First-principles data

* MgGaAl$_{14}$ (Amm2): DFT-r2SCAN density of electronic states at ε$_F$ 0.37 per eV per atom
* Rb$_3$Ba$_2$NpS$_6$ (C2/m): r²SCAN+rVV10 electron effective mass along a direction 11° from [100] 1.5 m_e, electron effective mass at 11° from the normal to the ab plane 9.2 m_e
* Ti4Mo2Zn3C3 (C2/c): DFT-r2SCAN mean atoms-in-molecules (AIM) basin volume for Ti 10.0 Å^3, mean atoms-in-molecules (AIM) basin volume for Mo 14.8 Å^3, mean atoms-in-molecules (AIM) basin volume for Zn 19.2 Å^3, mean atoms-in-molecules (AIM) basin volume for C 11.4 Å^3
* Ba$_4$TiSb$_4$ (P4$_2$/nmc): r²SCAN+rVV10 average Bader charge of Ba 1.32 e, average Bader charge of Ti 1.25 e, average Bader charge of Sb -1.64 e